formula & symmetry & method & average volume per atom [A^3/atom] \\
\hline
NaBeNi4Al6O18 & P2_1/m, no. 11 & r2SCAN meta-GGA & 9.0 \\